CoPd3 (space group R-3m) / DFT-r2SCAN / mean Bader charge on cobalt atoms: 0.41 e / mean Bader charge on palladium atoms: -0.14 e
double perovskite Ba2O6SbY / DFT-r2SCAN / mean Bader charge on barium atoms: 1.58 e / mean Bader charge on yttrium atoms: 2.22 e / mean Bader charge on antimony atoms: 3.05 e / mean Bader charge on oxygen atoms: -1.41 e
monoclinic P2SnTe3Y6 (space group C2/m) / r²SCAN+rVV10 / mean Bader charge on yttrium atoms: 1.73 e / mean Bader charge on tin atoms: -1.96 e / mean Bader charge on phosphorus atoms: -2.07 e / mean Bader charge on tellurium atoms: -1.43 e
monoclinic Al2GaPd8 (space group C2/m) / DFT-r2SCAN / mean Bader charge on palladium atoms: -0.57 e / mean Bader charge on gallium atoms: 0.64 e / mean Bader charge on aluminum atoms: 1.95 e